Relaxed structures from a DFT study of these cases:
- C on O's site with added H near the interface of amorphous Al2O3 on β-Ga2O3(-201)
- C on O's site near the interface of amorphous Al2O3 on β-Ga2O3(-201)

They can include metastable forms and reference structures, such as a clean host or a free molecule. Learned potentials proposed many of the starting structures, and made any amorphous part.

A periodic cell (Al48CGa60HO161, charge -1), relaxed in r2SCAN:
271
Lattice="10.5862 0 0 0.3246 10.5813 0 0 0 25.3893" pbc="T T T"
Al 0.482 9.922 0.026
Ga 5.99 8.672 0.129
Ga 3.709 6.638 0.223
Ga 7.851 0.137 0.421
Ga 9.899 2.241 0.351
Ga 1.722 4.218 0.456
O 3.412 4.837 0.82
O 5.479 6.926 0.78
O 7.64 9.058 1.017
O 1.012 2.649 1.074
O 0.434 5.502 1.062
O 4.789 9.938 1.097
O 9.618 0.454 1.172
O 3.906 1.896 1.239
O 6.229 4.012 1.165
O 8.421 6.13 1.16
O 6.673 1.429 1.255
O 2.641 7.678 1.275
O 10.53 8.474 1.291
O 1.876 10.41 1.299
O 8.834 3.385 1.395
Ga 6.485 5.873 2.034
Ga 4.371 3.75 2.109
Ga 2.11 1.582 2.221
Ga 1.082 7.165 2.248
Ga 8.728 8.002 2.168
Ga 3.246 9.254 2.17
Ga 5.093 0.786 2.432
Ga 7.293 2.896 2.493
Ga 9.415 4.935 2.485
Ga 10.89 10.087 2.622
O 4.971 5.3 3.134
O 7.155 7.351 3.15
O 2.791 3.192 3.155
O 9.944 6.704 3.243
O 3.337 0.357 3.282
O 5.533 2.514 3.341
O 7.7 4.638 3.355
O 2.123 6.004 3.424
O 4.325 8.159 3.416
O 1.541 8.81 3.398
O 9.305 9.415 3.422
O 0.673 1.056 3.473
O 8.376 1.735 3.545
O 10.576 3.906 3.538
O 6.497 10.22 3.466
Ga 3.824 6.474 3.999
Ga 6.02 8.517 4.025
Ga 7.838 0.073 4.107
Ga 10.048 2.245 4.122
Ga 1.704 4.336 4.093
Ga 3.21 0.511 5.143
Ga 9.81 6.876 5.122
Ga 5.425 2.627 5.236
Ga 7.608 4.768 5.223
Ga 1.449 8.926 5.25
O 4.928 0.912 5.627
O 7.149 3.058 5.68
O 9.333 5.194 5.674
O 0.913 7.25 5.719
O 3.132 9.412 5.752
O 7.743 0.192 5.925
O 4.274 3.847 5.935
O 1.555 4.466 5.945
O 3.716 6.591 5.894
O 8.648 8.025 5.931
O 5.893 8.693 5.908
O 10.857 10.144 5.936
O 2.133 1.709 5.997
O 9.932 2.37 5.953
O 6.448 5.952 5.963
Ga 10.364 4.14 6.95
Ga 9.287 9.576 6.949
Ga 6.29 10.448 6.884
Ga 0.53 1.127 6.97
Ga 8.162 2.01 6.972
Ga 4.924 5.333 7.015
Ga 1.958 6.22 6.963
Ga 7.114 7.451 6.987
Ga 4.137 8.338 6.98
Ga 2.797 3.225 7.053
O 6.546 1.404 7.786
O 9.359 0.733 7.928
O 8.799 3.596 7.911
O 0.965 2.883 7.981
O 3.148 5.023 8.007
O 0.405 5.654 7.995
O 5.31 7.127 8.011
O 2.554 7.788 7.965
O 7.5 9.181 7.962
O 4.746 9.934 8.019
O 1.572 0.071 8.198
O 5.965 4.294 8.249
O 8.138 6.383 8.235
O 10.311 8.503 8.192
O 3.914 2.243 8.267
Ga 3.23 0.637 8.726
Ga 9.829 6.828 8.801
Ga 1.404 8.978 8.777
Ga 7.649 4.696 8.874
Ga 5.838 2.577 9.044
H 5.502 10.218 9.467
Ga 9.012 0.993 9.794
Ga 0.697 3.036 9.824
Ga 7.468 9.223 9.819
Ga 2.944 5.133 9.873
Ga 5.153 7.242 9.884
C 7.639 2.238 10.275
O 6 10.33 10.326
O 0.199 1.354 10.373
O 2.369 3.486 10.42
O 9.062 9.806 10.402
O 4.608 5.607 10.492
O 6.846 7.651 10.464
O 3.07 0.639 10.613
O 10.158 4.284 10.579
O 3.955 8.417 10.64
O 1.241 9.105 10.632
O 7.426 5.019 10.733
O 1.783 6.33 10.674
O 9.67 7.027 10.658
O 5.064 2.872 10.765
Ga 8.565 3.558 11.43
Ga 1.272 0.301 11.574
Ga 3.431 2.453 11.655
Ga 0.186 5.766 11.688
Ga 2.399 7.86 11.663
Ga 10.061 8.745 11.666
Ga 4.523 9.976 11.669
Ga 6.444 1.721 11.752
Ga 5.596 4.564 11.787
Ga 7.856 6.613 11.776
O 1.908 1.81 12.631
O 10.667 10.3 12.642
O 4.722 1.124 12.69
O 8.489 8.202 12.671
O 2.825 9.631 12.675
O 7.443 0.446 12.819
O 9.6 2.607 12.785
O 6.792 3.37 12.831
O 4.017 3.97 12.76
O 9.115 5.503 12.811
O 6.258 6.094 12.781
O 0.663 7.572 12.796
O 5.632 8.931 12.828
O 1.21 4.696 12.876
O 3.389 6.872 12.993
Ga 9.149 0.914 13.315
Ga 0.716 3.007 13.352
Ga 7.318 9.359 13.421
Ga 2.867 5.179 13.492
Ga 5.089 7.3 13.492
Al 2.745 9.753 14.436
Al 4.632 1.229 14.502
Al 6.837 3.426 14.594
Al 9.111 5.527 14.603
Al 0.529 7.667 14.599
O 6.25 1.783 15.018
O 4.403 10.178 14.95
O 8.509 3.911 15.106
O 1.251 0.258 15.157
O 9.036 0.996 15.168
O 0.673 2.911 15.192
O 10.744 6.01 15.15
O 2.13 8.259 15.173
O 5.613 4.568 15.272
O 2.821 5.077 15.303
O 7.978 6.703 15.347
O 5.286 7.41 15.341
O 7.221 9.508 15.265
O 3.486 2.328 15.354
O 9.952 8.774 15.404
Al 1.814 1.738 15.994
Al 6.392 6.112 15.956
Al 7.273 0.692 16.11
Al 4.02 3.918 16.11
Al 9.607 2.756 16.199
Al 5.526 9.082 16.177
Al 10.466 10.38 16.158
Al 8.431 8.305 16.425
Al 1.331 5.194 16.466
Al 2.31 8.339 16.971
O 5.612 0.146 17.074
O 0.065 1.395 17.123
O 7.942 2.275 17.064
O 10.47 4.188 17.19
O 8.691 10.221 17.236
O 6.722 8.091 17.348
O 3.915 9.077 17.277
O 6.896 5.266 17.424
O 1.488 6.809 17.369
O 2.566 1.065 17.546
O 2.627 4.194 17.461
O 1.002 9.477 17.46
O 5.071 3.502 17.686
O 9.29 7.206 17.717
Al 4.056 0.172 17.919
Al 6.951 3.413 18.098
Al 1.04 0.449 18.283
Al 8.194 5.95 18.37
Al 3.799 4.12 18.739
Al 0.307 7.433 18.695
Al 7.785 0.544 18.817
Al 10.209 4.109 18.92
O 8.455 4.26 18.988
Al 6.618 8.28 19.119
O 6.62 1.917 19.181
O 10.696 5.751 19.562
O 2.1 7.916 19.642
O 4.35 0.455 19.672
O 4.172 5.566 19.672
O 7.474 6.815 19.733
O 4.917 8.345 19.72
O 7.538 9.639 19.714
O 9.142 0.692 19.884
O 0.457 2.878 19.865
O 10.293 8.591 19.933
O 1.163 0.181 19.953
O 3.483 2.946 20.021
Al 3.604 7.181 20.124
Al 5.208 2.069 20.285
Al 1.932 3.068 20.828
Al 4.41 9.72 20.799
Al 10.523 1.277 20.904
Al 1.231 9.112 20.852
Al 9.051 9.611 20.871
O 5.817 3.721 20.977
Al 5.031 5.299 21.346
Al 0.327 5.821 21.31
Al 7.988 6.498 21.401
O 1.664 4.658 21.678
O 9.24 5.237 21.839
O 4.092 6.863 21.808
O 2.916 9.433 21.775
O 8.647 8.033 21.933
O 10.602 10.243 21.919
O 5.397 1.474 21.981
O 1.574 1.82 21.961
O 0.907 7.32 22.008
O 6.411 6.236 22.084
O 5.548 9.318 22.085
O 9.499 2.208 22.235
O 8.149 10.559 22.315
Al 6.166 0.068 22.748
Al 5.617 3.133 22.773
O 4.298 4.408 22.776
Al 5.49 7.643 22.831
Al 8.899 3.733 22.9
Al 9.269 0.643 23.22
Al 2.655 4.752 23.177
O 7.204 3.697 23.499
Al 3.119 9.403 23.564
Al 1.753 1.71 23.684
Al 0.995 7.36 23.741
Al 8.639 8.276 23.686
O 6.928 7.955 23.991
O 3.074 0.524 24.105
O 2.079 3.396 24.155
O 2.212 6.126 24.217
O 9.881 7.027 24.242
O 4.283 8.151 24.191
O 1.541 8.944 24.256
O 0.252 1.016 24.355
O 5.288 2.409 24.415
O 9.775 4.139 24.399
O 9.429 9.717 24.396
O 6.218 10.49 24.501
O 8.28 1.66 24.675
Al 4.512 0.957 25.154
Al 6.838 2.868 25.16
Al 9.612 5.64 25.301

A periodic cell (Al48CGa60HO161, charge -1), relaxed in r2SCAN:
271
Lattice="10.5862 0 0 0.3246 10.5813 0 0 0 25.3893" pbc="T T T"
Al 0.465 9.909 0.026
Ga 5.968 8.651 0.127
Ga 3.686 6.617 0.225
Ga 7.826 0.119 0.416
Ga 9.876 2.222 0.356
Ga 1.694 4.199 0.458
O 3.385 4.816 0.822
O 5.456 6.902 0.777
O 7.615 9.041 1.018
O 0.988 2.628 1.075
O 0.417 5.491 1.062
O 4.77 9.916 1.096
O 9.594 0.434 1.172
O 3.88 1.875 1.238
O 6.2 3.993 1.171
O 8.399 6.106 1.16
O 6.648 1.406 1.257
O 2.616 7.657 1.275
O 10.5 8.459 1.293
O 1.857 10.385 1.298
O 8.796 3.363 1.388
Ga 6.448 5.847 2.042
Ga 4.339 3.724 2.104
Ga 2.085 1.553 2.221
Ga 1.051 7.142 2.243
Ga 8.695 7.982 2.17
Ga 3.224 9.229 2.172
Ga 5.07 0.75 2.426
Ga 7.261 2.87 2.498
Ga 9.366 4.917 2.493
Ga 10.854 10.055 2.622
O 4.933 5.272 3.136
O 7.127 7.324 3.146
O 2.759 3.17 3.159
O 9.909 6.687 3.241
O 3.317 0.329 3.284
O 5.494 2.482 3.334
O 7.662 4.603 3.369
O 2.088 5.987 3.428
O 4.303 8.131 3.414
O 1.502 8.777 3.399
O 9.267 9.391 3.439
O 0.645 1.022 3.458
O 8.345 1.708 3.545
O 10.543 3.88 3.519
O 6.466 10.194 3.482
Ga 3.792 6.451 4
Ga 5.997 8.482 4.041
Ga 7.803 0.054 4.127
Ga 10.025 2.215 4.103
Ga 1.663 4.32 4.079
Ga 3.191 0.462 5.148
Ga 9.755 6.863 5.117
Ga 5.369 2.595 5.212
Ga 1.398 8.884 5.249
Ga 7.57 4.717 5.252
O 9.302 5.169 5.639
O 4.898 0.886 5.667
O 7.088 3.003 5.682
O 0.859 7.212 5.742
O 3.085 9.364 5.73
O 2.081 1.671 5.946
O 9.925 2.329 5.927
O 1.498 4.454 5.944
O 6.393 5.909 5.939
O 3.669 6.552 5.895
O 5.873 8.643 5.909
O 10.804 10.099 5.937
O 7.695 0.194 5.953
O 4.224 3.799 5.955
O 8.604 7.981 5.982
Ga 0.505 1.077 6.948
Ga 10.313 4.106 6.904
Ga 6.249 10.404 6.938
Ga 8.115 1.966 6.972
Ga 2.706 3.188 6.998
Ga 4.889 5.307 7.013
Ga 1.901 6.193 6.995
Ga 7.07 7.366 7.039
Ga 4.102 8.29 6.95
Ga 9.231 9.56 6.971
O 8.762 3.564 7.797
O 9.349 0.729 7.932
O 6.514 1.374 7.905
O 0.955 2.856 7.965
O 3.094 4.989 8.019
O 0.295 5.631 8.046
O 5.269 7.08 7.996
O 2.508 7.75 7.967
O 7.468 9.177 7.979
O 4.711 9.833 7.968
O 1.552 0.02 8.189
O 3.753 2.132 8.221
O 5.908 4.243 8.244
O 10.253 8.492 8.203
O 8.015 6.229 8.277
Ga 3.25 0.453 8.767
Ga 9.636 6.861 8.758
Ga 1.355 8.938 8.778
Ga 5.458 2.568 8.856
Ga 7.62 4.317 9.06
H 10.562 4.903 9.519
Ga 9.103 1.091 9.799
Ga 0.91 2.912 9.819
Ga 7.353 9.448 9.826
Ga 2.989 5.163 9.894
Ga 5.193 7.281 9.86
C 7.905 2.502 10.293
O 0.299 1.324 10.396
O 2.514 3.478 10.438
O 10.443 4.4 10.371
O 6.848 7.798 10.441
O 9.04 9.908 10.382
O 4.651 5.644 10.49
O 5.807 0.038 10.551
O 3.077 0.632 10.62
O 4.013 8.477 10.623
O 1.239 9.099 10.635
O 5.153 2.827 10.703
O 1.845 6.379 10.685
O 9.662 7.036 10.651
O 7.391 5.111 10.79
Ga 6.545 1.608 11.441
Ga 1.341 0.295 11.628
Ga 2.474 7.919 11.648
Ga 10.055 8.813 11.616
Ga 4.634 10.048 11.628
Ga 3.54 2.443 11.715
Ga 0.266 5.89 11.742
Ga 7.846 6.724 11.711
Ga 8.48 3.692 11.758
Ga 5.664 4.624 11.792
O 1.962 1.838 12.647
O 10.692 10.318 12.647
O 4.678 1.178 12.726
O 4.095 4.016 12.736
O 8.519 8.246 12.664
O 2.848 9.636 12.679
O 7.491 0.542 12.797
O 9.715 2.65 12.817
O 1.276 4.72 12.845
O 9.151 5.423 12.758
O 6.301 6.175 12.796
O 0.655 7.574 12.793
O 6.853 3.446 12.851
O 5.658 8.993 12.856
O 3.428 6.915 12.99
Ga 9.2 0.963 13.315
Ga 0.816 3.042 13.399
Ga 7.352 9.444 13.39
Ga 2.933 5.215 13.478
Ga 5.123 7.364 13.501
Al 2.769 9.77 14.44
Al 4.645 1.244 14.507
Al 6.841 3.43 14.609
Al 9.122 5.523 14.588
Al 0.54 7.681 14.597
O 6.262 1.794 15.032
O 4.419 10.192 14.973
O 8.526 3.913 15.102
O 10.753 6.012 15.123
O 1.275 0.283 15.159
O 9.069 1.023 15.171
O 0.726 2.958 15.232
O 2.14 8.274 15.169
O 7.248 9.539 15.248
O 5.623 4.582 15.272
O 2.841 5.089 15.288
O 7.999 6.709 15.323
O 3.506 2.345 15.368
O 5.299 7.429 15.351
O 9.97 8.79 15.404
Al 6.41 6.127 15.943
Al 1.844 1.753 16.016
Al 7.291 0.703 16.11
Al 4.036 3.935 16.111
Al 9.623 2.765 16.209
Al 5.545 9.099 16.173
Al 10.488 10.395 16.159
Al 8.45 8.32 16.417
Al 1.337 5.188 16.451
Al 2.323 8.343 16.968
O 5.634 0.147 17.088
O 0.086 1.408 17.13
O 7.956 2.287 17.068
O 10.464 4.206 17.196
O 8.709 10.233 17.233
O 6.745 8.102 17.337
O 3.927 9.079 17.283
O 2.634 4.197 17.449
O 6.917 5.275 17.408
O 1.493 6.811 17.355
O 1.02 9.487 17.457
O 2.586 1.071 17.561
O 5.082 3.519 17.689
O 9.303 7.212 17.707
Al 4.072 0.169 17.925
Al 6.958 3.421 18.102
Al 1.055 0.453 18.289
Al 8.208 5.956 18.362
Al 3.798 4.118 18.737
Al 0.317 7.431 18.692
Al 7.785 0.546 18.816
Al 10.207 4.111 18.925
O 8.454 4.267 18.996
Al 6.622 8.28 19.11
O 6.622 1.921 19.181
O 10.698 5.753 19.564
O 2.099 7.912 19.637
O 4.357 0.451 19.677
O 4.167 5.562 19.674
O 7.479 6.817 19.723
O 4.921 8.34 19.717
O 7.54 9.639 19.709
O 9.14 0.691 19.886
O 0.455 2.877 19.866
O 10.295 8.589 19.929
O 1.162 0.179 19.958
O 3.48 2.942 20.018
Al 3.604 7.179 20.121
Al 5.211 2.067 20.288
Al 1.93 3.062 20.829
Al 4.411 9.713 20.8
Al 10.519 1.273 20.907
Al 1.228 9.11 20.852
Al 9.049 9.606 20.869
O 5.811 3.716 20.983
Al 5.024 5.294 21.348
Al 0.323 5.816 21.312
Al 7.984 6.491 21.393
O 1.659 4.651 21.681
O 9.235 5.231 21.839
O 4.087 6.86 21.807
O 2.913 9.425 21.773
O 8.642 8.026 21.93
O 10.598 10.237 21.92
O 5.394 1.47 21.984
O 1.567 1.816 21.963
O 0.901 7.314 22.009
O 6.406 6.231 22.075
O 5.546 9.311 22.084
O 9.492 2.202 22.239
O 8.142 10.552 22.311
Al 6.161 0.062 22.749
Al 5.61 3.128 22.778
O 4.291 4.403 22.78
Al 5.484 7.635 22.828
Al 8.891 3.727 22.902
Al 9.259 0.634 23.219
Al 2.646 4.74 23.182
O 7.197 3.691 23.505
Al 3.109 9.393 23.564
Al 1.739 1.699 23.686
Al 0.984 7.35 23.741
Al 8.629 8.262 23.684
O 6.918 7.941 23.992
O 3.062 0.515 24.104
O 2.064 3.385 24.157
O 2.205 6.119 24.216
O 9.87 7.014 24.243
O 4.276 8.146 24.19
O 1.529 8.934 24.256
O 0.238 1.003 24.356
O 5.279 2.402 24.418
O 9.765 4.128 24.403
O 9.415 9.703 24.393
O 6.209 10.48 24.501
O 8.263 1.644 24.674
Al 4.501 0.948 25.151
Al 6.83 2.86 25.166
Al 9.596 5.628 25.304

A periodic cell (Al48CGa60HO161, charge +5), relaxed in r2SCAN:
271
Lattice="10.5862 0 0 0.3246 10.5813 0 0 0 25.3893" pbc="T T T"
Al 0.491 9.917 0.006
Ga 5.995 8.646 0.128
Ga 3.721 6.62 0.193
Ga 9.927 2.231 0.318
Ga 7.855 0.107 0.394
Ga 1.749 4.195 0.432
O 3.422 4.826 0.845
O 5.477 6.91 0.807
O 1.033 2.636 1.089
O 6.266 3.976 1.147
O 0.445 5.465 1.083
O 7.637 9.044 1.055
O 4.808 9.911 1.109
O 9.626 0.436 1.174
O 3.936 1.881 1.23
O 8.436 6.077 1.156
O 6.701 1.382 1.287
O 2.65 7.641 1.276
O 10.516 8.454 1.317
O 1.889 10.391 1.303
O 8.889 3.331 1.438
Ga 6.512 5.829 1.972
Ga 4.39 3.718 2.068
Ga 3.252 9.231 2.119
Ga 2.131 1.554 2.198
Ga 1.082 7.128 2.203
Ga 8.745 7.976 2.157
Ga 5.115 0.753 2.382
Ga 7.319 2.859 2.449
Ga 9.439 4.9 2.459
Ga 10.886 10.062 2.604
O 5.011 5.249 3.138
O 7.194 7.286 3.144
O 2.832 3.146 3.183
O 3.368 0.342 3.284
O 5.565 2.478 3.341
O 9.948 6.668 3.254
O 7.731 4.575 3.367
O 4.306 8.154 3.418
O 1.533 8.777 3.386
O 0.695 1.013 3.493
O 2.101 6.007 3.459
O 9.303 9.411 3.487
O 10.57 3.919 3.6
O 6.457 10.227 3.552
O 8.351 1.771 3.656
Ga 3.835 6.443 3.89
Ga 6.032 8.464 3.892
Ga 1.725 4.31 4.033
Ga 7.819 0.088 4.065
Ga 10.081 2.228 4.059
Ga 3.232 0.483 5.107
Ga 9.834 6.81 5.094
Ga 5.415 2.62 5.167
Ga 7.622 4.709 5.182
Ga 1.461 8.886 5.195
O 4.918 0.949 5.778
O 9.301 5.177 5.791
O 0.874 7.267 5.827
O 5.917 8.588 5.823
O 3.114 9.407 5.782
O 9.969 2.358 5.946
O 7.083 3.057 5.859
O 1.549 4.449 5.928
O 3.715 6.561 5.85
O 7.644 0.284 5.99
O 2.136 1.666 5.982
O 4.279 3.8 5.96
O 6.479 5.887 5.964
O 8.687 7.981 5.951
O 10.875 10.096 5.966
Ga 6.235 10.241 6.707
Ga 9.267 9.57 6.795
Ga 0.601 1.07 6.949
Ga 8.301 2.042 6.855
Ga 10.389 4.097 6.946
Ga 4.9 5.351 6.909
Ga 1.985 6.165 6.901
Ga 7.136 7.379 6.924
Ga 4.147 8.264 6.883
Ga 2.725 3.216 6.953
O 9.365 0.689 7.87
O 7.538 9.186 7.891
O 0.954 2.846 7.99
O 3.164 4.971 7.99
O 0.463 5.577 8.043
O 5.338 7.11 7.964
O 2.625 7.687 7.986
O 4.829 9.837 7.955
O 8.826 3.489 8.065
O 1.609 0.021 8.24
O 3.77 2.168 8.224
O 5.926 4.37 8.258
O 8.147 6.387 8.287
O 10.322 8.486 8.338
O 6.696 1.744 8.525
Ga 3.336 0.454 8.726
Ga 7.646 4.695 8.822
Ga 9.871 6.67 8.845
Ga 1.572 8.899 8.797
Ga 5.17 2.938 9.027
H 9.874 8.972 9.141
C 7.122 1.05 9.512
Ga 9.136 0.819 9.705
Ga 7.482 9.118 9.717
Ga 0.707 3.082 9.83
Ga 2.902 5.177 9.834
Ga 5.07 7.264 9.807
O 6.31 0.249 10.086
O 9.188 9.605 10.225
O 0.123 1.396 10.368
O 2.438 3.48 10.389
O 4.599 5.6 10.441
O 6.776 7.662 10.435
O 3.129 0.621 10.588
O 1.774 6.391 10.634
O 3.965 8.492 10.625
O 1.253 9.102 10.62
O 10.152 4.286 10.666
O 7.444 4.792 10.72
O 9.632 6.984 10.68
O 5.305 2.828 10.849
Ga 1.257 0.301 11.541
Ga 3.452 2.443 11.7
Ga 0.268 5.811 11.705
Ga 7.826 6.7 11.747
Ga 2.418 7.877 11.688
Ga 10.092 8.7 11.729
Ga 5.609 4.601 11.776
Ga 4.393 10.007 11.817
Ga 8.658 3.936 11.934
O 1.857 1.821 12.532
O 7.486 0.467 12.597
O 8.46 8.264 12.63
O 10.634 10.309 12.561
O 4.521 1.091 12.714
Ga 6.189 1.781 12.694
O 9.64 2.585 12.73
O 4.069 3.971 12.735
O 6.269 6.135 12.705
O 5.662 8.958 12.741
O 2.732 9.623 12.689
O 1.262 4.707 12.849
O 9.084 5.566 12.825
O 0.656 7.567 12.816
O 6.985 3.427 12.957
O 3.424 6.876 12.962
Ga 9.166 0.91 13.29
Ga 0.764 3.022 13.357
Ga 7.308 9.418 13.43
Ga 2.914 5.186 13.516
Ga 5.107 7.344 13.498
Al 2.647 9.788 14.464
O 6.198 1.725 14.743
Al 9.12 5.68 14.66
Al 0.516 7.729 14.669
O 4.32 10.055 14.899
Al 6.981 3.4 14.986
O 8.67 4.038 15.042
O 1.167 0.34 15.118
O 8.938 0.967 15.081
O 10.759 6.071 15.139
Al 4.591 1.087 15.241
O 0.693 2.987 15.161
O 2.071 8.329 15.248
O 7.141 9.609 15.245
O 5.643 4.558 15.311
O 2.842 5.114 15.307
O 7.921 6.794 15.338
O 5.265 7.421 15.34
O 9.874 8.833 15.383
O 3.419 2.352 15.523
Al 7.294 0.737 16.029
Al 6.361 6.132 15.969
Al 1.693 1.773 16.101
Al 10.444 10.446 16.111
Al 9.699 2.973 16.171
Al 3.993 3.972 16.191
Al 5.384 9.075 16.227
Al 1.376 5.291 16.513
Al 8.377 8.362 16.461
O 7.632 2.551 16.636
O 5.263 0.413 16.826
O 10.509 1.525 17.02
Al 2.198 8.463 17.102
O 10.531 4.273 17.196
O 8.58 10.364 17.232
O 3.837 9.144 17.329
O 6.879 5.351 17.444
O 1.401 6.897 17.369
O 6.671 8.289 17.384
O 2.669 4.331 17.505
O 0.847 9.609 17.468
O 2.331 1.109 17.643
O 5.077 3.515 17.715
O 9.23 7.257 17.715
Al 3.819 0.24 18.01
Al 6.919 3.454 18.093
Al 8.213 5.951 18.404
Al 0.623 0.576 18.46
Al 0.249 7.418 18.725
Al 3.827 4.158 18.793
Al 7.935 0.507 18.905
Al 10.25 4.104 18.936
O 8.48 4.213 18.884
O 6.757 1.876 19.094
Al 6.659 8.314 19.19
O 9.542 0.858 19.477
O 10.641 5.764 19.571
O 2.137 7.933 19.588
O 4.427 0.461 19.659
O 4.226 5.602 19.679
O 4.956 8.376 19.744
O 0.566 2.892 19.824
O 7.512 6.822 19.766
O 7.701 9.632 19.782
O 1.294 0.144 19.993
O 3.549 2.934 20.02
O 10.314 8.581 19.962
Al 3.636 7.206 20.144
Al 5.299 2.063 20.244
Al 2.007 3.063 20.83
Al 1.305 9.106 20.831
Al 4.437 9.746 20.829
Al 0.049 1.263 20.949
O 5.888 3.718 20.908
Al 9.086 9.392 21.037
Al 5.062 5.291 21.333
Al 0.354 5.798 21.322
Al 8 6.416 21.439
O 1.702 4.651 21.665
O 9.274 5.179 21.839
O 4.111 6.852 21.826
O 2.952 9.403 21.794
O 5.479 1.46 21.939
O 10.584 10.232 21.874
O 1.596 1.822 21.966
O 0.937 7.304 22
O 8.681 7.927 22.02
O 6.424 6.204 22.108
O 5.584 9.305 22.099
O 9.509 2.162 22.185
O 8.183 10.52 22.283
Al 5.657 3.115 22.73
O 4.326 4.357 22.72
Al 6.205 0.052 22.75
Al 5.505 7.621 22.84
Al 8.934 3.685 22.885
Al 9.275 0.624 23.209
Al 2.699 4.737 23.16
O 7.237 3.678 23.467
Al 3.138 9.38 23.579
Al 1.783 1.697 23.689
Al 1.03 7.334 23.735
Al 8.656 8.195 23.775
O 6.939 7.916 24.024
O 3.095 0.506 24.106
O 2.114 3.383 24.149
O 2.249 6.099 24.223
O 4.306 8.137 24.216
O 0.265 0.998 24.341
O 9.926 6.976 24.271
O 1.552 8.924 24.264
O 5.313 2.396 24.384
O 9.799 4.059 24.416
O 9.434 9.687 24.396
O 6.262 10.48 24.513
O 8.289 1.64 24.664
Al 4.536 0.958 25.118
Al 6.862 2.86 25.104
Al 9.636 5.578 25.295
